Computed values

1. Ga2S2Te (I41md): DFT-PBEsol lowest optical phonon frequency at Γ (imaginary shown as negative) 45.88 1/cm
2. Na2ClF (P4/mmm): DFT (LDA) computed energy band gap 5.0 eV
3. Ba2ZrPbO6 (Fm-3m), -3% biaxial strain in the (001) plane, other dimensions held: DFT-PBE average nearest-neighbour interatomic distance 2.237 Å, shortest center-to-vertex distance in the O coordination polyhedron 2.041 Å, longest O–X distance (X = first-shell neighbor) 2.187 Å
4. monoclinic Ge1 N4 Si1 Zn2 (Pc): r²SCAN+D3(BJ) hole conductivity effective mass (directional harmonic mean) 1.059 m_e
5. cubic Dy4 Fe6 Ge6 Rh1 (Im-3m): DFT-PBE a 8.207 Å
6. orthorhombic ordered Hf<sub>0.5</sub>Ti<sub>0.5</sub>O<sub>2</sub> (Pmmm), -2.4% uniaxial strain parallel to [100]: DFT-PBEsol (remark: doubtful) electron effective mass m* 0.94 m_e
7. Hg2InAs (P63/mmc), at 2 GPa: PET-MAD-S 1.6 (machine-learned potential) (remark: doubtful: it relaxed to a cell whose proportions differ from the given one's by over 8%) V/N 25 Å³ per atom
8. orthorhombic O8 Ta2 Ti1 V1 (Imm2): PW91 computed energy band gap 0.0 eV
9. orthorhombic Cd1 In1 O4 Sc1 (Imma), +3% uniaxial strain parallel to [100]: DFT (r2SCAN) electron effective mass m* 0.28 m_e
10. monoclinic C8 Ta7 Zr1 (P2/m): WC computed energy band gap 0.0 eV
11. trigonal C3 N5 Nb6 Zr2 (P3m1), (0001) plane strained biaxially by +1.5%: PET-MAD-S 1.6 (machine-learned potential) strain energy 6.551 meV/atom, mean in-plane stress (negative in compression) 5.891 GPa
12. hexagonal Mo1 S2 Se2 V1 (P-6m2), (0001) plane strained biaxially by +2.4%: r²SCAN+rVV10 magnetic moment 0.2 μ_B/atom